Formula, Symmetry, System, Method, Remark, Gallium-69 contact hyperfine constant [MHz], ⁶⁹Ga anisotropic hyperfine parameter b (A∥ = a + 2b) [MHz]
monoclinic Ga2O3, -, "Re_Ga center, charge +2, spin 1, on the Ga site with 6 O at a mean 2.00 Å, about C1 symmetry, nucleus: Ga with 6 O at 1.90 to 2.19 Å, 3.18 Å from the atom with the most spin", DD-PBE0 on HSE06 geometries, the isotropic part lacks core polarization, 43.9, 1.65
wurtzite GaN, #186, "(Sn_Ga + V_Ga) complex, charge +1, spin 3/2, about Cs symmetry, nucleus: Ga with 4 N at 1.93 to 1.95 Å, 3.91 Å from the atom with the most spin", HSE, the ground state is unsure; the isotropic part lacks core polarization, -31.7, 1.04